crystal & space group & case & functional & remark & result \\
\hline
In-Ga-Zn oxide (amorphous, 5:1:3 metal atomic ratio) & - & O atom (bonded to 2 In, 1 Ga and 1 Zn at 1.89 to 2.12 Å), quenched structure 3, no defects & HSE06 on r2SCAN geometries & such values missed their lab check; a learned potential made the glass; the sign means little, as η is near 1 & ¹⁷O NMR quadrupolar coupling parameter C_Q -2.60 MHz \\
the gas-phase dissociative electron attachment e⁻ + SiCl2(OSiMe3) → SiCl2 + OSiMe3⁻ & - & - & r2SCAN-D4//ωB97X-D3(BJ) & not checked against measurements & thermochemical threshold E$_{th}$(0 K) 1.21 eV \\
amorphous InZnO_x (In/Zn = 5/1) & - & O atom (bonded to 3 In; 3.85 Å from the defect) at interstitial H (charge +1; as a hydroxyl; nearest metals In at 2.5 Å, In at 2.7 Å, In at 2.8 Å, In at 2.8 Å and In at 2.9 Å) & LAK on r2SCAN geometries & such values missed their lab check; a learned potential made the glass & ¹⁷O NMR quadrupolar coupling parameter C_Q 4.71 MHz \\
dissociative electron capture by gaseous NbF$_3$ to give NbF$_2$⁻ and atomic fluorine & - & - & r2SCAN-D4//ωB97X-D3(BJ) & not checked against measurements; a ground state's spin is unsure & thermochemical threshold E$_{th}$(0 K) 5.04 eV \\
m-hafnia & - & substitutional C impurity at the O site (C$_{O}$), O sublattice position coordinated by 3 Hf atoms, mean separation 2.08 Å, total spin magnetization 1 μB (charge state +1), 0 μB (charge state 0), metastable state of the 0 defect & r²SCAN & it has rearranged away from the named sites; one charge is never the lowest (negative U); such values missed their lab check & Franck–Condon relaxation energy in charge state +1 after a vertical transition from charge state 0 1.38 eV; S$_{HR}$ in charge state +1, from the geometry of charge state 0 61; effective mode energy in charge state +1, one-dimensional +1/0 configuration coordinate 19 meV; Franck–Condon relaxation energy in charge state 0 after a vertical transition from charge state +1 1.28 eV; S$_{HR}$ in charge state 0, from the geometry of charge state +1 41; effective mode energy in charge state 0, one-dimensional +1/0 configuration coordinate 26 meV \\
gas-phase dissociative ionization e⁻ + BH(NMe2)2 → BH(NMe2) + NMe2⁺ + 2 e⁻ & - & - & ωB97M-V//ωB97X-D3(BJ) & not checked against measurements; a ground state's spin is unsure; the ion is taken intact, though it has a lower isomer & thermochemical threshold E$_{th}$(0 K) 13.68 eV \\
Si substituting for Zr at the 180° domain wall on (010) in ferroelectric orthorhombic (Pca2_1) ZrO$_2$ & - & defect of charge 0 at (0, 0, 0) in paraelectric parent coordinates, one per 54 Å² of wall, tetragonal pattern unreversed, polar layers unshifted & r2SCAN+rVV10 & not checked against measurements; the defect partly reverses its neighbours; the wall slides freely from some places; the wall is held partway through a step, so it depends on the defects' spacing & binding energy of the defect to the domain wall, positive for attraction 0.871 eV \\
Ge-doped polar orthorhombic Hf$_{0.5}$Zr$_{0.5}$O$_2$ (Pca2₁) with Ge on 6.25% of cation sites & - & (111)-oriented film at -2% epitaxial strain, biaxial, one Hf$_{15}$Zr$_{15}$Ge$_2$O$_{64}$ special quasirandom structure, uniform switching through the t-phase & GGA-PBEsol & the same calculation in r2SCAN+rVV10 missed its lab check; the tetragonal structure is distorted; real films switch at far lower fields & intrinsic coercive field for forward switching, from the steepest slope of the energy path 12.1 MV/cm; intrinsic coercive field from max. dE/dP along the path, backward switching 8.3 MV/cm \\
Si/Ir(211) adlayer system with atomic Si & - & simulation cell of 1.09 nm² in the surface plane & optB88-vdW//rev-vdW-DF2 & - & average formation energy per adsorbate with respect to SiH$_4$ and H$_2$ gases, 12.8 adsorbates/nm² -1.15 eV \\
In-Ga-Zn oxide (amorphous, 2:2:1 metal atomic ratio) & - & O atom (bonded to 1 In, 1 Ga and 1 Zn at 1.81 to 2.11 Å), quenched structure 1, no defects & r²SCAN & such values missed their lab check; a learned potential made the glass & ¹⁷O NMR quadrupolar coupling parameter C_Q 6.14 MHz; η$_Q$ 0.03 \\
the product complex of the gas-phase silylation TiF4 + SiH2Cl2 → Ti(SiHCl2)F3 + HF & - & singlet & r2SCAN-D4//ωB97X-D3(BJ) & not checked against measurements & enthalpy at 298 K with respect to the infinitely separated reactants 159.7 kJ mol⁻¹ \\
F-43m SiGe containing 7.3×10²⁰ cm⁻³ of B_Ge defects (3.12% of Ge sites) & - & ordered alloy supercell, periodic charge-neutral doping, pristine r2SCAN lattice constants, SOC not included & r²SCAN & not checked against measurements & depth of the Fermi level below the VBM (pristine host, same hole density, compensating jellium) 0.295 eV \\
rutile magnesium fluoride & P4$_2$/mnm, tetragonal & substitutional As impurity at the Mg site (As$_{Mg}$) & HSE & this charge state isn't settled & nearest-neighbor As-F distance (charge state -1) 2.11 Å; displacement of As from the lattice site in charge state -1 0.02 Å; nearest-neighbor As-F distance (charge state -2) 1.97 Å; displacement of As from the lattice site in charge state -2 1.08 Å; nearest-neighbor As-F distance (charge state -3) 1.97 Å; displacement of As from the lattice site in charge state -3 1.23 Å \\
amorphous In-Ga oxide (In:Ga = 1:1) & - & O atom (bonded to 3 In and 1 Ga; 2.54 Å from the defect) at interstitial H (charge -1; as a hydroxyl; nearest metals In at 2.6 Å, In at 2.7 Å, Ga at 2.8 Å, In at 2.8 Å and In at 3.0 Å) & r²SCAN & not checked against measurements; a learned potential made the glass; the structure isn't a minimum in HSE06; metals trap two of the electrons, and in HSE06 such forms are almost never as stable as charge +1; includes a lasting rearrangement of the glass; without the cell's charged background, about 0.2 eV higher per unit of positive charge; with the core hole its sign may differ & O 1s XPS binding energy shift (initial-state approximation) referenced to the mean of all O sites in the defect-free film -0.19 eV; initial-state chemical shift of the O 1s XPS binding energy from the same atom's defect-free value -0.20 eV \\
Ce-doped polar orthorhombic ZrO$_2$ (Pca2₁) with Ce on 3.12% of cation sites & - & at zero stress, one Zr$_{31}$CeO$_{64}$ SQS realization, spatially uniform switching, roles of polar and spacer layers exchanged & r2SCAN+rVV10 & - & mean anion displacement between the two polarization states, relative to the cations 0.567 Å; mean effective charge of an anion over its switching displacement -1.97 e \\
hydroxylated anatase TiO2(001), with 4.7 terminal OH per nm² & - & etch step *Ti + *OH + HBr(g) → *Ti-Br + H2O(g) (HBr turning OH into H2O), 1.28 nm² cell & r2SCAN+rVV10 & not checked against measurements; a barrierless path may exist; a better way to the gas may need less; a higher saddle may lie on the way; the saddle covers only a later part of the step & highest overall barrier between any state and a later state, with the desorption step counted 1.79 eV \\